Computed values

- Nb4Cu3 (P6/mmm): HSE06 hybrid DFT bulk elastic modulus 174 GPa